triclinic Li2GdScNb20O32 [P1] by DFT-r2SCAN -> volume 13.0 Å³ per atom
triclinic Ca5La6PdGa18O6S36 [P1] by DFT-HSE06 -> calculated band gap with spin-orbit coupling 2.58 eV, density 3.80 g/cm³, energy above competing phases 10 meV/atom
Ca2Y2HfSi3O13 [P-1], (010) surface by DD-RSH-CAM, as a correction to r2SCAN+rVV10 -> ionisation energy by DD-RSH-CAM 8.14 eV, electron affinity by DD-RSH-CAM -0.43 eV
monoclinic Ti4N3 [C2/m] by DFT-r2SCAN -> calculated band gap 0.00 eV